DFT results

DFT-PBE gives cubic sodium metatantalate a crystallographic density D_x of 6.65 g/cm³, a formation energy ΔE_cp relative to the most competing phases of 14 meV/atom and a cohesion energy of 6.35 eV/atom. In the lab, NaTaO3 (perovskite type, Pnma) shows a density of 7.119 g/cm³ (X-ray cell volume). DFT-r2SCAN predicts that tetragonal potassium antimony hexafluoride [#132] has a crystallographic density D_x of 3.43 g/cm³, a formation energy ΔE_cp relative to the most competing phases of -241 meV/atom and a cohesion energy of 3.86 eV/atom. When KSbF6 (cubic, Ia-3) is measured, the density is 3.457 g/cm³.